First-principles data

TiN in Fm-3m, Ar trapped at a vacancy of Ti by PBEsol on rescaled r²SCAN geometries (remark: not checked against measurements; the small cell strains the interstitial, raising its energy) -> log10 of the vacancy concentration per host atom required to trap 50% of the Ar at 100 °C -82.7, log10 of the vacancy concentration per host atom required to trap 50% of the Ar at 400 °C -45.3, log10 of the vacancy concentration per host atom required to trap 50% of the Ar at 800 °C -28.0